{"compound": "Cd2ZnSe3", "space_group": "No. 157", "method": "PET-OMAD-S (machine-learned potential)", "V/N [Å³/atom]": 26.1}
{"compound": "HfPtNiZn", "space_group": "No. 216", "system": "Ti replacing Hf, Ti doping level: 12.5%", "method": "TM", "DOS near E_F (about ±0.4 eV) [states/eV per atom]": 0.623}
{"compound": "Cs2LiFeCl6", "system": "(110) film, about 14 Å thick", "method": "HSE06", "remark": "not the ground state", "electron affinity (EA) [eV]": 5.01}
{"compound": "Mg2V2O7", "space_group": "No. 12", "system": "(110) facet, 10.1 Å slab", "method": "r2SCAN", "E_surf [J m⁻²]": 0.66}
{"compound": "Ga8B8P11TeSb4", "space_group": "No. 1", "method": "LDA", "calculated max. energy gap near E_F [eV]": 0.463, "calculated electronic gap between occupied and empty levels [eV]": 0.000}
{"compound": "Cd3SSeTe", "space_group": "No. 44", "system": "(100) facet, 6.5 Å slab", "method": "r2SCAN", "average distance from each atom to its closest neighbor [Å]": 2.598, "slab thickness between the outermost nuclei [Å]": 5.065, "minimum atomic pair distance r_min [Å]": 2.508}
{"compound": "BaNiSn", "space_group": "No. 198", "system": "(001) facet, 10.3 Å slab", "method": "PBEsol", "E_surf [J m⁻²]": 0.86}
{"compound": "Cu3AsS4", "space_group": "No. 215", "system": "Co replacing Cu, 1/12 substitution", "method": "HSE06", "remark": "doubtful", "total spin magnetic moment of the cell [μB]": 3.014}